First-principles data

| Formula | Symmetry | Functional | Spectral reflectance R(λ) at 450 nm [%] | Spectral reflectance R(λ) at 550 nm [%] | Spectral reflectance R(λ) at 633 nm [%] | Spectral reflectance R(λ) at 650 nm [%] |
|---|---|---|---|---|---|---|
| Sc2PtGe2 | P4/mbm | r2SCAN meta-GGA | 45 | 45 | 45 | 45 |
| Ba2Sr3Si7 | P-62m | r2SCAN meta-GGA | 44 | 40 | 35 | 34 |
| YCo2Al9 | P6/mmm | r2SCAN meta-GGA | 55 | 61 | 61 | 62 |
| NbNi12Ge3 | P4/mmm | r2SCAN meta-GGA | 58 | 61 | 68 | 68 |
| Ra5HO4 | C2/m | r2SCAN meta-GGA | 9 | 6 | 3 | 2 |
| ZrPt2Au | I-4m2 | r2SCAN meta-GGA | 52 | 52 | 48 | 48 |
| ScPTe | Pmm2 | r2SCAN+rVV10 | 41 | 39 | 41 | 41 |
| Y2TaRu5Si2 | P4/mbm | r2SCAN meta-GGA | 49 | 50 | 47 | 46 |
| La2Pt4GaSi3 | P-4m2 | r2SCAN meta-GGA | 42 | 45 | 53 | 54 |
| Mg6RhGa12 | R-3 | r2SCAN meta-GGA | 75 | 76 | 76 | 77 |
| Mg6NiAg2 | P-62m | r2SCAN meta-GGA | 78 | 74 | 71 | 72 |
| Y3ZnGa3Sn2 | P-62m | r2SCAN meta-GGA | 60 | 57 | 58 | 58 |
| Sc2TiAuO | P4/mmm | r2SCAN meta-GGA | 51 | 55 | 51 | 51 |
| ScPd7Sb2 | I4/mmm | r2SCAN meta-GGA | 57 | 61 | 60 | 60 |
| Mg2Pd4Ga3 | C2/m | r2SCAN meta-GGA | 46 | 59 | 69 | 70 |
| Ti8Ge2C3N3 | P-3m1 | r2SCAN meta-GGA | 47 | 57 | 63 | 62 |
| Ba2NiAu6Ge | R-3m | r2SCAN meta-GGA | 47 | 42 | 50 | 50 |
| RuNbO4 | I41md | r2SCAN meta-GGA | 31 | 29 | 31 | 31 |
| titanium tritelluride (TiTe3) | P21/m | r2SCAN+rVV10 | 52 | 47 | 43 | 43 |
| HfTiGe4 | Amm2 | r2SCAN meta-GGA | 55 | 55 | 56 | 56 |
| ScAgAu3 | Cm | r2SCAN meta-GGA | 54 | 55 | 59 | 59 |
| Cu3SbSe4 | P-43m | r2SCAN meta-GGA | 33 | 26 | 29 | 29 |
| Li2BaMg2Si2 | R-3m | r2SCAN meta-GGA | 40 | 42 | 44 | 43 |
| Rh2IrZn5 | I4/mmm | r2SCAN meta-GGA | 54 | 59 | 58 | 58 |